First-principles data

Task: estimate the SevenNet-l3i5 (machine-learned potential) result for NiAsS (Pmn21).
Answer: shear modulus (Hill average) 32.86 GPa, Young's modulus (Hill average) 88.52 GPa, Poisson's ratio (Hill average) 0.347, longitudinal speed of sound in a polycrystal 4.937 km/s, transverse speed of sound in a polycrystal 2.389 km/s and elastic Debye temperature 317.7 K

Q: What does PET-OMAD-S (machine-learned potential) give for tetragonal cadmium diarsenide (CdAs$_2$) (I4$_1$22)?
A: The shear modulus (Hill average) is 18.70 GPa, the Young's modulus (Hill average) is 48.74 GPa, the elastic constant C11 is 46.80 GPa, the elastic constant C12 is 33.75 GPa, the elastic constant C13 is 35.65 GPa and the elastic constant C33 is 80.55 GPa.

Task: estimate the MACE-MPA-0 (machine-learned potential) result for orthorhombic VRu$_3$ (Pmm2).
Answer: shear modulus (Hill average) 115.5 GPa, Young's modulus (Hill average) 305.9 GPa, Poisson's ratio (Hill average) 0.324, longitudinal speed of sound in a polycrystal 6.463 km/s, transverse speed of sound in a polycrystal 3.297 km/s and elastic Debye temperature 458.1 K

Task: estimate the PBEsol result for In5AlNP5 (Cm).
Answer: shear modulus (Hill average) 34.26 GPa, Young's modulus (Hill average) 89.28 GPa, Poisson's ratio (Hill average) 0.303, Vickers hardness (empirical estimate) 5.173 GPa, longitudinal speed of sound in a polycrystal 5.078 km/s and transverse speed of sound in a polycrystal 2.700 km/s

Q: What does rigid-ion Morse (force field) give for monoclinic Sc$_2$TiGeO$_7$ (Cm)?
A: The shear modulus (Hill average) is 61.84 GPa, the Young's modulus (Hill average) is 163.3 GPa, the highest zone-centre vibration of the computed cell is 1022 cm⁻¹, the Poisson's ratio (Hill average) is 0.320, the longitudinal speed of sound in a polycrystal is 7.876 km/s and the transverse speed of sound in a polycrystal is 4.050 km/s.

Q: What does MACE-MPA-0 (machine-learned potential) give for tetragonal Ca$_8$LiPd$_3$ (P422)?
A: The shear modulus (Hill average) is 14.08 GPa, the Young's modulus (Hill average) is 36.21 GPa, the elastic constant C11 is 51.20 GPa, the elastic constant C12 is 19.98 GPa, the elastic constant C13 is 17.87 GPa and the elastic constant C33 is 41.73 GPa.

Q: What does PET-MAD-S 1.6+D3(BJ) (machine-learned potential) give for monoclinic In$_4$BAs$_2$PSb$_2$ (Cm)?
A: The shear modulus (Hill average) is 30.85 GPa, the Young's modulus (Hill average) is 79.27 GPa, the highest zone-centre vibration of the computed cell is 583.6 cm⁻¹, the energy of mixing from In4BAs3Sb2 and In4BP3Sb2 in the Cm structure is 2.115 meV/atom, the Poisson's ratio (Hill average) is 0.285 and the Vickers hardness (empirical estimate) is 4.658 GPa.

Task: estimate the SevenNet-l3i5 (machine-learned potential) result for tetragonal Sc$_4$ZrCu (P4/mmm).
Answer: shear modulus (Hill average) 23.02 GPa, Young's modulus (Hill average) 62.48 GPa, elastic constant C11 111.7 GPa, elastic constant C12 51.35 GPa, elastic constant C13 62.24 GPa and elastic constant C33 83.71 GPa

Task: estimate the PET-OMAD-S (machine-learned potential) result for VHfMoC3 (P-3m1).
Answer: shear modulus (Hill average) 161.8 GPa, Young's modulus (Hill average) 407.7 GPa, elastic constant C11 492.3 GPa, elastic constant C12 163.3 GPa, elastic constant C13 196.1 GPa and elastic constant C33 450.5 GPa

Task: estimate the WC result for cubic LaCu$_4$In (F$\bar{4}$3m).
Answer: shear modulus (Hill average) 40.37 GPa, Young's modulus (Hill average) 107.4 GPa, elastic constant C11 146.1 GPa, elastic constant C12 84.62 GPa, elastic constant C44 48.46 GPa and Poisson's ratio (Hill average) 0.330

Task: estimate the PBEsol result for tetragonal Rb$_2$SF$_4$Br$_2$ (I4/mmm).
Answer: shear modulus (Hill average) 4.58 GPa, Young's modulus (Hill average) 12.45 GPa, elastic constant C11 28.42 GPa, elastic constant C12 9.29 GPa and elastic constant C13 10.94 GPa

Task: estimate the MACE-MPA-0 (machine-learned potential) result for Au3SnBiSb (Cmcm).
Answer: shear modulus (Hill average) 11.25 GPa, Young's modulus (Hill average) 31.89 GPa, highest zone-centre vibration of the computed cell 107.4 cm⁻¹, Poisson's ratio (Hill average) 0.418, longitudinal speed of sound in a polycrystal 2.624 km/s and transverse speed of sound in a polycrystal 0.986 km/s

Q: What does SevenNet-0 (machine-learned potential) give for orthorhombic Mo$_2$CoPt$_5$ (Amm2)?
A: The shear modulus (Hill average) is 54.96 GPa, the Young's modulus (Hill average) is 153.2 GPa, the highest zone-centre vibration of the computed cell is 161.4 cm⁻¹, the energy of mixing from MoCo3 and MoPt3 in the P63/mmc structure is -12.13 meV/atom, the Poisson's ratio (Hill average) is 0.393 and the longitudinal speed of sound in a polycrystal is 4.306 km/s.

Q: What does PET-OMAD-S (machine-learned potential) give for tetragonal BaSr$_3$In$_4$N$_4$ (I4mm)?
A: The shear modulus (Hill average) is 35.04 GPa, the Young's modulus (Hill average) is 88.09 GPa, the highest zone-centre vibration of the computed cell is 588.2 cm⁻¹, the energy of mixing from SrInN and BaInN in the P4/nmm structure is 16.38 meV/atom, the Poisson's ratio (Hill average) is 0.257 and the longitudinal speed of sound in a polycrystal is 4.226 km/s.

Q: What does PET-MAD-S 1.6 (machine-learned potential) give for trigonal ZrNbCSn (P$\bar{3}$m1)?
A: The shear modulus (Hill average) is 73.79 GPa, the Young's modulus (Hill average) is 182.8 GPa, the elastic constant C11 is 206.8 GPa, the elastic constant C12 is 62.05 GPa, the elastic constant C13 is 79.11 GPa and the elastic constant C33 is 194.2 GPa.

Q: What does PET-MAD-S 1.6 (machine-learned potential) give for tetragonal SrNbIr$_2$Al (I$\bar{4}$m2)?
A: The shear modulus (Hill average) is 49.86 GPa, the Young's modulus (Hill average) is 131.8 GPa, the elastic constant C11 is 173.6 GPa, the elastic constant C12 is 98.82 GPa, the elastic constant C13 is 90.31 GPa and the elastic constant C33 is 208.0 GPa.

Task: estimate the SOGGA result for LiInS2 (P3m1).
Answer: shear modulus (Hill average) 14.43 GPa, Young's modulus (Hill average) 39.67 GPa, elastic constant C11 101.6 GPa, elastic constant C12 42.20 GPa and elastic constant C13 27.11 GPa

Task: estimate the MACE-MPA-0+D3(BJ) (machine-learned potential) result for rhombohedral Ca$_2$AgO$_6$I (R3).
Answer: shear modulus (Hill average) 23.31 GPa, Young's modulus (Hill average) 62.34 GPa, elastic constant C11 149.1 GPa, elastic constant C12 94.73 GPa, elastic constant C13 43.27 GPa and elastic constant C33 48.99 GPa

Q: What does MACE-MPA-0 (machine-learned potential) give for orthorhombic Ca$_2$Ga$_3$ (Immm)?
A: The shear modulus (Hill average) is 27.04 GPa, the Young's modulus (Hill average) is 65.64 GPa, the Poisson's ratio (Hill average) is 0.214, the longitudinal speed of sound in a polycrystal is 4.252 km/s, the transverse speed of sound in a polycrystal is 2.566 km/s and the elastic Debye temperature is 295.3 K.

Task: estimate the MACE-MPA-0 (machine-learned potential) result for Sn7Ge4Si (P3m1).
Answer: shear modulus (Hill average) 15.34 GPa, Young's modulus (Hill average) 41.48 GPa, elastic constant C11 67.51 GPa, elastic constant C12 36.35 GPa, elastic constant C13 33.00 GPa and elastic constant C33 82.92 GPa

Task: estimate the PET-OMAD-S (machine-learned potential) result for HfZrMo2 (P4/mmm).
Answer: shear modulus (Hill average) 27.76 GPa, Young's modulus (Hill average) 78.24 GPa, elastic constant C11 185.5 GPa, elastic constant C12 122.4 GPa, elastic constant C13 122.4 GPa and elastic constant C33 186.0 GPa

Q: What does PET-MAD-S 1.6 (machine-learned potential) give for hexagonal CaRu$_2$Ga$_3$ (P6/mmm)?
A: The shear modulus (Hill average) is 59.60 GPa, the Young's modulus (Hill average) is 152.7 GPa, the elastic constant C11 is 155.0 GPa, the elastic constant C12 is 66.90 GPa, the elastic constant C13 is 96.47 GPa and the elastic constant C33 is 275.1 GPa.

Q: What does PBEsol give for tetragonal Ti$_4$IrAu (P4/mmm)?
A: The shear modulus (Hill average) is 73.22 GPa, the Young's modulus (Hill average) is 191.8 GPa, the elastic constant C11 is 276.4 GPa, the elastic constant C12 is 106.0 GPa, the elastic constant C13 is 143.5 GPa and the elastic constant C33 is 187.1 GPa.

Q: What does MACE-MPA-0 (machine-learned potential) give for trigonal TlCdInBr$_6$ (P312)?
A: The shear modulus (Hill average) is 5.67 GPa, the Young's modulus (Hill average) is 14.93 GPa, the elastic constant C11 is 29.13 GPa, the elastic constant C12 is 14.67 GPa, the elastic constant C13 is 8.52 GPa and the elastic constant C33 is 13.42 GPa.